Calculations on CoPdGeSi in Pmm2, orthorhombic with PET-OMat-S (machine-learned potential) yield a bulk modulus of 156 GPa.
Calculations on KAlTi2O6 in Pmm2 with SevenNet-0 (machine-learned potential) (remark: doubtful: it relaxed to a cell whose proportions differ from the given one's by over 8%) yield a bulk modulus of 38 GPa.
With SevenNet-l3i5 (machine-learned potential), we obtain for IrCoSi4 in P4/mmm (remark: doubtful: it relaxed to a cell whose proportions differ from the given one's by over 8%) a bulk modulus of 160 GPa.
Calculations on lanthanum iron chromium oxide (LaFeCrO₄) in R3m, rhombohedral with PET-OMat-S (machine-learned potential) yield a bulk modulus of 128 GPa.
With DFT-PBE, we obtain for indium gallium aluminum antimonide (In₃GaAlSb₅) in Cm, monoclinic a bulk modulus of 40 GPa.
With PET-OMAD-S (machine-learned potential), we obtain for cubic SrWO₃ a bulk modulus of 206 GPa.
Calculations on zirconium silicide (ZrSi) in Fm3̄m, cubic (fixed ZrAs cell) with DFT-PBEsol yield a bulk modulus of 104 GPa.
Calculations on the Li-Pd compound LiPd₇ in Fm3̄m, cubic with PET-OMAD-S (machine-learned potential) yield a bulk modulus of 171 GPa.